Compound & Space group & Case & Functional & Maximum long-time d-shell magnetic moment in the paramagnetic phase [μB] & Largest instantaneous d-electron local moment [μB] & Quasiparticle mass renormalisation \\
\hline
HfNiSi$_{2}$(100) surface & P4/nmm, no. 129 & 3.7 Å thick film & PBEsol+DMFT & 0.037 & 0.998 & 1.052 \\